Ga5P3Se2S (space group Pmm2, orthorhombic) (at a temperature of 300 K) was studied in r2SCAN meta-GGA, where its heat-carrier mean free path (median) equals 160 nm, its median velocity of the phonons responsible for heat conduction equals 2.4 km/s and its median τph (heat carriers) equals 66 ps.
K5CuPoO2 (space group P4/mmm, tetragonal) (at a temperature of 300 K) was studied in r²SCAN+rVV10, where its heat-carrier mean free path (median) equals 12 nm, its median velocity of the phonons responsible for heat conduction equals 1.6 km/s and its median τph (heat carriers) equals 8.3 ps.